{"formula": "Cs2RbMn2Cl7", "sg": "I4/mmm", "xc": "r²SCAN+U+rVV10", "effective hole mass parallel to the ab plane [m₀]": 7.9, "c-axis hole effective mass [m₀]": 6.0}
{"formula": "C8H15ClN4O3", "sg": "P-1", "xc": "r²SCAN+rVV10", "effective hole mass along a direction tilted 17° from the c axis [m₀]": 4.2, "mh* (14° from a) [m₀]": 20}
{"formula": "Rb2HfO3", "sg": "Cmcm", "xc": "DFT (r2SCAN)", "c-axis hole effective mass [m₀]": 1.4, "hole effective mass along the b axis [m₀]": 1.8}
{"formula": "CoTeO4", "sg": "P2_1/c", "xc": "r²SCAN+U", "hole effective mass along the b axis [m₀]": 5.2, "effective hole mass along a direction tilted 11° from the c axis [m₀]": 6.2, "hole effective mass at 11° from the normal to the bc plane [m₀]": 11}
{"formula": "Li4Ra3P4", "sg": "Immm", "xc": "DFT (r2SCAN)", "hole effective mass along the a axis [m₀]": 0.31, "hole effective mass along the b axis [m₀]": 0.45, "c-axis hole effective mass [m₀]": 31}
{"formula": "KVO2(SeO4)·H2O", "sg": "P21/c", "xc": "DFT (r2SCAN)", "effective hole mass along a direction tilted 19° from the c axis [m₀]": 8.9, "hole effective mass at 19° from the normal to the bc plane [m₀]": 11}
{"formula": "AgGa5Se4S4", "sg": "P-42m", "xc": "DFT (r2SCAN)", "effective hole mass parallel to the ab plane [m₀]": 0.63, "c-axis hole effective mass [m₀]": 44}
{"formula": "Ag2PdAlF6", "sg": "P-1", "xc": "DFT (r2SCAN)", "hole mass mh at 5 degrees from [01−1] [m₀]": 3.1, "hole effective mass at 13° from the normal to the bc plane [m₀]": 11}
{"formula": "ZnNiCr4O8", "sg": "Cm", "xc": "r²SCAN+U", "mh* (5° from a) [m₀]": 5.6, "hole effective mass along the b axis [m₀]": 8.1, "hole mass 5° off the ab-plane normal [m₀]": 22}
{"formula": "CdSn2Br6", "sg": "R-3m", "xc": "r²SCAN+rVV10", "effective hole mass parallel to the ab plane [m₀]": 3.7, "c-axis hole effective mass [m₀]": 3.5}
{"formula": "K2BaPuF8", "sg": "I-4m2", "xc": "DFT (r2SCAN)", "c-axis hole effective mass [m₀]": 27}
{"formula": "PdIr2O6", "sg": "P321", "xc": "DFT (r2SCAN)", "effective hole mass parallel to the ab plane [m₀]": 2.9, "c-axis hole effective mass [m₀]": 2.8}
{"formula": "CsRa2Nb3O10", "sg": "P4/mmm", "xc": "DFT (r2SCAN)", "effective hole mass parallel to the ab plane [m₀]": 1.8}
{"formula": "Rb2KGaCl6", "sg": "P-3m1", "xc": "r²SCAN+rVV10", "effective hole mass parallel to the ab plane [m₀]": 2.0}
{"formula": "MgCoAs2O7", "sg": "P2_1/c", "xc": "r²SCAN+U", "hole effective mass along the b axis [m₀]": 10, "hole mass mh at 16 degrees from [10−1] [m₀]": 11}
{"formula": "Ca6Si2O", "sg": "P2_1/c", "xc": "DFT (r2SCAN)", "hole effective mass along the b axis [m₀]": 2.3, "hole mass 11° off the ab-plane normal [m₀]": 2.8, "mh* (11° from a) [m₀]": 3.1}
{"formula": "Cs2AuF6", "sg": "C2/m", "xc": "DFT (r2SCAN)", "hole mass mh at 12 degrees from [101] [m₀]": 50}
{"formula": "C9H12N2O2S", "sg": "P2_1", "xc": "r²SCAN+rVV10", "mh* (2° from a) [m₀]": 4.5, "hole effective mass along the b axis [m₀]": 6.5, "hole mass 2° off the ab-plane normal [m₀]": 21}
{"formula": "MgAl2S4", "sg": "Pnma", "xc": "DFT (r2SCAN)", "hole effective mass along the b axis [m₀]": 1.3, "hole effective mass along the a axis [m₀]": 1.5, "c-axis hole effective mass [m₀]": 3.2}
{"formula": "BaAgBr3", "sg": "C2/m", "xc": "r²SCAN+rVV10", "hole effective mass along the b axis [m₀]": 0.63, "hole mass mh at 14 degrees from [101] [m₀]": 2.1, "hole mass 32° off the ab-plane normal [m₀]": 4.5}
{"formula": "RbCuPdSe5", "sg": "P2_1/m", "xc": "DFT (r2SCAN)", "hole mass mh at 20 degrees from [10−1] [m₀]": 1.1, "hole effective mass along [101] [m₀]": 1.3, "hole effective mass along the b axis [m₀]": 1.4}
{"formula": "K4RaU3O12", "sg": "R-3m", "xc": "DFT (r2SCAN)", "effective hole mass parallel to the ab plane [m₀]": 4.2, "c-axis hole effective mass [m₀]": 3.0}
{"formula": "Na2YMoF8", "sg": "P2/m", "xc": "r²SCAN+U", "hole effective mass along the a axis [m₀]": 5.7}
{"formula": "Na3TaS4 (sodium tetrathiotantalate)", "sg": "Fdd2", "xc": "DFT (r2SCAN)", "c-axis hole effective mass [m₀]": 9.6, "hole effective mass along the b axis [m₀]": 15, "hole effective mass along the a axis [m₀]": 28}
{"formula": "K4TlPu3O12", "sg": "Fmmm", "xc": "DFT (r2SCAN)", "hole effective mass along the a axis [m₀]": 2.8}
{"formula": "SrSc2O4", "sg": "C2/c", "xc": "DFT (r2SCAN)", "hole effective mass along the a axis [m₀]": 1.7, "hole effective mass along the b axis [m₀]": 3.0, "c-axis hole effective mass [m₀]": 18}
{"formula": "FrNaAg2Po2", "sg": "P-3m1", "xc": "r²SCAN+rVV10", "effective hole mass parallel to the ab plane [m₀]": 0.32, "c-axis hole effective mass [m₀]": 2.0}
{"formula": "Y6CoI10", "sg": "P-1", "xc": "r²SCAN+rVV10", "c-axis hole effective mass [m₀]": 0.80, "hole effective mass at 16° from the normal to the bc plane [m₀]": 7.4, "hole mass mh at 18 degrees from [1−10] [m₀]": 13}
{"formula": "Fr2PdCl5", "sg": "P4/mmm", "xc": "r²SCAN+rVV10", "effective hole mass parallel to the ab plane [m₀]": 33, "c-axis hole effective mass [m₀]": 0.047}
{"formula": "C18H14N4OS", "sg": "P2_1", "xc": "r²SCAN+rVV10", "hole effective mass along the a axis [m₀]": 10}
{"formula": "Ba2GeSe2S2", "sg": "P21/m", "xc": "r²SCAN+rVV10", "hole effective mass along the b axis [m₀]": 0.37, "hole mass mh at 8 degrees from [101] [m₀]": 2.4, "hole mass mh at 7 degrees from [10−1] [m₀]": 3.3}
{"formula": "Tl2MnCrF6", "sg": "I4/mmm", "xc": "r²SCAN+U", "c-axis hole effective mass [m₀]": 3.3}